Computed values

## In2Ga2AlPAs4 in No. 8
LDA results
remark: doubtful: it includes the strain energy of another functional's geometry
energy relative to the composition-weighted average of Ga4AlPAs4 and In4AlPAs4 in their Imm2 forms: 6.845 meV/atom